First-principles data

compound, space group, functional, magnitude of the spin contribution to the neptunium magnetic moment in the presence of SOC [μ_B], total ms (with SOC) [μB per formula unit]
CsNaNpCl6, P-31c, r2SCAN+U, 2.73, 2.87